First-principles data

Within evGW@r²SCAN, ZnMg2Se2Te in I-4m2 (+2.25% shear deformation between [100] and [001]) is found to have a theoretical energy band gap of 3.45 eV.
Sc4O in Cmce was studied in TM, where its theoretical energy band gap equals 0.00 eV.